Al6AsN2P2Sb in P1
functional: PBEsol
cell volume per atom: 17.7 A^3/atom

AlNaSSe2 in Cm
functional: r2SCAN
E_form: -0.78 eV/atom

Au2SbCuIn2 in P-4m2
functional: r2SCAN-L
E_form: -0.03 eV/atom

Ta3Si2 in P4/mbm
functional: PBEsol
E_form: -0.62 eV/atom

BaAgO2 in Cmmm, on the lattice of SrAgO2
functional: r2SCAN
mean nearest-neighbour distance: 2.175 Å
mean distance between the barium site and the 6 closest atoms: 2.536 Å

Ac2NTeI in C2/m
functional: r2SCAN+D3(BJ)
harmonic mean of the directional hole effective masses: 0.905 m_e

ordered Ba1.5Sr0.5Ag2Se3 in Cm, biaxially strained by -0.5% in the (100) plane
functional: r2SCAN
E_strain: 0.361 meV per atom
⟨σ∥⟩ (tension positive): -0.419 GPa

AsMgSb in I212121
functional: SevenNet-0 (machine-learned potential)
bulk modulus K: 34 GPa